Calculated properties

## Ru(0001) (clean surface), reaction Hf(NMe2)4 → Hf(NMe2)3* + NMe2* (Hf(NMe2)4 = tetrakis(dimethylamido)hafnium) at a full inhibitor layer of butanethiol (bound by BuSH → C4H9S* + ½ H2; 5.7 per nm²), lateral cell area 1.57 nm², under 10 Pa of gas
transition-state theory on rev-vdW-DF2//r2SCAN+rVV10 results
remark: not checked against measurements; a surface atom is drawn up, over an unknown barrier; from a constrained structure, not a true saddle; the final products' energy is unknown; with estimated vibrations
log10 of the net rate per site in s⁻¹ at 150 °C, for this reaction in the absence of competing ones: -88.2
log10 of the net rate per site in s⁻¹ at 250 °C, for this reaction in the absence of competing ones: -72.6
log10 of the net rate per site in s⁻¹ at 350 °C, for this reaction in the absence of competing ones: -62.0